Formula; Case; Theory; Remark; Shortest distance from the molecule's N to the surface's H [Å]; Elongation of the molecule's most stretched Si-N bond on adsorption [%]; Net Bader charge of the adsorbed molecule [e]
amorphous SiO2 with 4.1 OH per nm²; bis(diethylamino)silane adsorbed, 1.45 nm² cell; r2SCAN+rVV10; "one patch of a glass that a learned potential made; the reference surface relaxed to a lower form; the slab has a lower form"; 1.64; 3; 0.12